DFT results

- HfO2/SiO2 on Si0.75Ge0.25(001) strained to Si, Si dangling bond (backed by one Ge, one O and one Si) (charge +1; 0.9 Å into the Si0.75Ge0.25 from the Si0.75Ge0.25/SiO2 interface at the channel's upper face; nearest its centre are Si at 0.0 Å, O at 1.6 Å and Si at 2.3 Å) in a stack: PBEsol on HSE06 geometries (remark: atoms' shifts narrowly missed their lab check; one small model of the interface; the alloy is an ordered stand-in) initial-state Ge 2p binding energy shift due to the defect, for a single atom 3.3 Å from the defect centre 0.41 eV, initial-state Ge 2p binding energy shift due to the defect, for a single atom 3.4 Å from the defect centre 0.43 eV, initial-state O 1s binding energy shift due to the defect, for a single atom 3.7 Å from the defect centre 0.19 eV, initial-state Si 2p binding energy shift due to the defect, for a single atom 3.8 Å from the defect centre 0.34 eV, defect-induced Si 2p XPS binding energy shift in the initial-state approximation for an atom located 3.9 Å from the center of the defect, ranked 3rd of the 3 types there in descending order of value 0.16 eV, initial-state Si 2p binding-energy shift caused by the defect (mean over 3 atoms 3.9 Å from the defect's centre, the 2nd highest in value of 3 sorts there) 0.31 eV